| formula | symmetry | case | theory | remark | result |
|---|---|---|---|---|---|
| α-gallium nitride | - | Ca_Ga center, charge state -1, free-carrier scattering neglected, defect concentration 1 × 10²⁰ cm⁻³, directionally averaged | PBEsol (partly with r²SCAN force constants) + T-matrix and Boltzmann transport | the same calculation in r2SCAN missed its lab check on dopants that give free carriers; the defect's scattering is probably a little low | phonon thermal conductivity at 300 K with defect-induced force-constant changes but no mass difference 119 W/(m·K) |
| diamond-cubic Ge | Fd-3m | N on Ge's site next to Si on Ge's site, net spin 1 μB at charge 0 and 0 μB at charge -1 | HSE06 + one-dimensional multiphonon theory | the carrier changes its orbital on the way; from an extrapolated curve; such values missed their lab check badly, and real capture can be far faster | direct multiphonon-emission cross section for conduction-band electron capture at 300 K, q = 0 1.4e-14 cm²; direct multiphonon-emission cross section for conduction-band electron capture at 150 K, q = 0 6e-15 cm²; direct multiphonon-emission cross section for conduction-band electron capture at 450 K, q = 0 1.7e-14 cm²; nonradiative electron capture coefficient at 300 K, direct multiphonon emission, for a center initially in charge state 0 3.5e-07 cm³/s; thermal activation energy of σ_n near 300 K, electron capture at q = 0 0.02 eV |
| bixbyite In2O3 | Ia-3 | Mg on In's site next to a vacancy of O, in its lowest form at each charge | DD-r²SCAN | not checked against measurements | trace of the relaxation volume tensor for q = +1, E_F at the VBM -1.9 Å³; relaxation volume in charge state +1 with the Fermi level at the conduction band minimum 3.8 Å³; biaxial strain coefficient of the defect formation energy ((001) plane, tensile positive), lowest value over all orientations, charge state +1, Fermi energy at the valence-band edge 19 meV/%; upper bound over defect orientations of the formation energy change per unit tensile biaxial strain in the (001) plane, charge +1, Fermi level at VBM 26 meV/%; minimum ∂E_form/∂ε over orientations, uniaxial tension along [110] with lateral relaxation, charge state +1, Fermi level at E_v -20 meV/%; upper limit over orientations of the formation energy vs. tensile strain slope, uniaxial stress along [110], charge +1, Fermi energy at the valence band edge 34 meV/% |
| Nd-substituted polar orthorhombic ZrO2 with Nd on 6.25% of cation sites and 1.56% of the O sites vacant to compensate it | - | zero stress, single Zr30Nd2O63 SQS, lowest-energy unconstrained switching path found, 32 f.u. reversed | HSE06 on r²SCAN+rVV10 geometries | not checked against measurements | polarization switching barrier 26.7 meV per formula unit |
| Ir(111), with a quarter layer of O in fcc hollows (2×2) | - | N atom (bonded to 2 C and Si) of intact adsorbed SiMe3(NMe2), coverage 0.98 per nm² | PBEsol ΔSCF on r²SCAN+rVV10 geometries | not checked against measurements; at best metastable, as a reacted form is lower | N 1s core-electron binding energy shift (ΔCEBE) from N with 2 C and one Si as bonded neighbours in an isolated DMATMS molecule, adsorbate-free work function added 0.09 eV |
| gas-phase reaction Ni(acac)2 → Ni(acac) + acac | - | acac: acetylacetonato | a collision-limit estimate on r²SCAN-D4//PBE0-D3(BJ) | not checked against measurements; a ground state's spin is unsure; the program warned about an electronic state | maximum possible log10 k∞ at 200 °C, k∞ in s⁻¹ -21.8; maximum possible log10 k∞ at 300 °C, k∞ in s⁻¹ -14.2; maximum possible log10 k∞ at 400 °C, k∞ in s⁻¹ -8.8 |
| fluorine-on-oxygen substitutional defect in InGaZnO4 (amorphous, low density, 5.53 g/cm³) | - | O site originally coordinated by Ga (1.86 Å), Zn (1.96 Å) and In (2.11 Å) | HSE06 (relaxed in HSE06) | a learned potential made the glass; not checked against measurements; one site in one model; includes a lasting rearrangement of the glass | (+/-) defect level below the bottom of the conduction band -0.23 eV |
| clean (0001) surface of ruthenium | - | reaction [C2H5O]* + Ru(tmm)(CO)3 → [C2H5O]Ru(tmm)(CO)2* + CO (Ru(tmm)(CO)3 = tricarbonyl(trimethylenemethane)ruthenium) at a full inhibitor layer of ethanol (bound by EtOH → C2H5O* + ½ H2; 5.7 per nm²), less one molecule per cell,, 1.57 nm² surface unit cell | r²SCAN+rVV10 | not checked against measurements | energy change of reaction from isolated reactants to adsorbed products -1.33 eV; overall energy change of reaction from isolated reactants to isolated products -0.70 eV |
| the aqueous conversion of [Hg(C2O4)(H2O)3] (distorted square pyramidal, singlet, ligand bound by 2 carboxyl O) to [Hg(C2HO4)(OH)(H2O)] (T-shaped, singlet, ligand bound by 1 carboxyl O, protonated at carboxyl O) | - | balanced by liquid water; ligand, in any protonation state: oxalate | LC-ωPBE-D3(BJ)/SMD//B3LYP-D4 with no outer waters | not checked against measurements | standard Gibbs energy change (ΔG°, 25 °C) -5.6 kJ mol⁻¹ |
| amorphous SiO2 with 4.1 OH per nm² | - | surface O atom (bonded to Si, and to S of the adsorbate; 2.3 Å below the adsorbate-free surface's top heavy atom) beside adsorbed atomic S, coverage 0.69 per nm² | HSE06 ΔSCF on r²SCAN+rVV10 geometries | its lab check passed, but had no case like this; one small patch, and a learned potential made the glass; the surface is metastable, as it has a lower form; a bond of the surface opens | O 1s XPS binding energy referred to the vacuum level of the surface before adsorption and calibrated to a single measured peak 538.45 eV; O 1s binding energy shift relative to the substrate peak 0.28 eV |
| AlHI adsorbate on Al-terminated γ-TiAl (110) | - | - | rev-vdW-DF2 | some starts fell apart, so it may be short-lived | minimum Al-Al bond length between adsorbate and surface 2.58 Å; shortest adsorbate-to-substrate Al–Ti bond distance 2.60 Å; shortest adsorbate-to-substrate H–Al bond distance 1.76 Å; Al-H bond length of the adsorbed species 1.79 Å; Al-I bond length of the adsorbed species 2.54 Å |
| molybdenum phosphide | P-6m2 | H_i center, at 1 bar H2, assuming no compound formation | r2SCAN | not checked against measurements | log10 of the hydrogen solubility (atoms per host atom) at 100 °C -10.8; log10 of the hydrogen solubility (atoms per host atom) at 400 °C -7.7; log10 of the hydrogen solubility (atoms per host atom) at 800 °C -6.2 |
| MgSiO3 (amorphous) | - | reaction Si-O + NH3 → Si-NH2 + H-O of one molecule with one Si-O bond, at one 1.61 Å bond picked as typical, with the attacked Si bonded to 4 O, and the leaving O to 1 Si and 3 Mg at angles of 82°, 99° and 113° to the bond, in the product | r²SCAN+rVV10 | a learned potential made the glass; other bonds change too; the attacked bond doesn't fully break | distance between the attacked Si and the leaving O 1.74 Å; Si···N separation of the attacked centre and the guest molecule's N 1.70 Å; N–H distance (N from the molecule, H the transferred atom) 3.70 Å; O(leaving)–H(transferred) distance 1.03 Å |
| initially clean MgO(100) with 2.8 adsorbed HBr molecules per nm² | - | surface unit cell of 1.41 nm² | r²SCAN+rVV10 | a rebuilt layer, which a real surface needn't reach; from a provisional projection | mean ICOHP per Br-Mg bond, added Br with 2 Mg neighbors -1.24 eV; average Br–Mg ICOBI of added Br atoms coordinated to 2 Mg 0.18 |
| oxygen vacancy (V_O) in amorphous indium gallium zinc oxide with In:Ga:Zn = 3:1:2 | - | sample #6, 168 atoms | HSE06 + transition-state theory with r²SCAN prefactors | a learned potential made the glass; not checked against measurements; corrected for the glass's own relaxation; a lower path may be missing | log10 D (cm²/s) at 100 °C, q = +2 -20.5; log10 D (cm²/s) at 200 °C, q = +2 -16.4; log10 D (cm²/s) at 300 °C, q = +2 -13.7; log10 D (cm²/s) at 400 °C, q = +2 -11.8 |
| amorphous InGaZnO_x (In/Ga/Zn molar ratio 2/1/3) | - | In atom (neighbours O at 2.02, 2.06, 2.08, 2.12 and 2.65 Å; nearest metal Zn at 2.88 Å; 4.08 Å from the defect) at an O vacancy (charge +1; the missing O was bonded to 3 In and 1 Zn; nearest metals Zn at 1.9 Å, In at 2.1 Å, In at 2.6 Å, In at 2.6 Å and In at 3.2 Å) | LAK on r²SCAN geometries | a learned potential made the glass; it may ionize in a larger cell; this form is never the stable one in HSE06 | s-projected atomic spin population (PAW sphere) 0.001 electrons; p-orbital spin population in the atom's PAW sphere 0.000 electrons; d component of the site-projected spin magnetisation (PAW sphere) 0.000 electrons |